Sr<sub>4</sub>BiTe<sub>2</sub>Br [I4/mmm] by DFT (PBEsol) → enthalpy of formation -1.60 eV atom⁻¹